Simulation summary

crystal; symmetry; method; Wigner coherence term as a fraction of the total lattice thermal conductivity at 600 K (r2SCAN, Boltzmann transport) [%]; κph anisotropy ratio (max/min, 600 K, r2SCAN-BTE); lowest directional κL at 600 K (r2SCAN, phonon BTE) [W/(m K)]; mean relative phonon linewidth at 600 K (BTE, r2SCAN) [%]; average κL (r2SCAN, 600 K) [W/(m K)]
monoclinic Al₄SiO₈; C2/m; Boltzmann equation in r2SCAN; 9.00; 2.35; 7.73; 2.40; 12.3
orthorhombic strontium hafnium oxide (SrHfO₃); Pnma; Boltzmann equation in r2SCAN; 28.00; 1.02; 2.45; 6.20; 2.48
MgHfO3; R3c; Boltzmann equation in r2SCAN; 8.87; 1.16; 5.16; 3.22; 5.43
triclinic yttrium aluminum oxide (Y₄Al₄O₁₁); P1; Boltzmann equation in r2SCAN; 22.00; 1.33; 3.94; 3.80; 4.67
Al2MoO6; P42/mnm; Boltzmann equation in r2SCAN; 20.65; 1.15; 5.04; 5.03; 5.55